Computed values

## monoclinic HfNb2MoC4 (C2/m), (010)-oriented surface, thickness t = 7.9 Å
r2SCAN+SOC results
remark: doubtful: it includes the strain energy of another functional's geometry
γ_surf: 3.13 J/m2

## tetragonal FeCoPd2 (I4/mmm), (100)-oriented surface, thickness t = 7.5 Å
TASK results
computed VBM–CBM gap: 0.00 eV

## tetragonal Ni2AuCu (I-4m2), (100)-oriented surface, thickness t = 5.5 Å
r²SCAN results
remark: doubtful
E_vac − EF: 4.88 eV

## tetragonal Y4Au3Zn (P4/mmm), (110)-oriented surface, thickness t = 5.0 Å
PET-OMat-S (machine-learned potential) results
γ_surf: 0.88 J/m2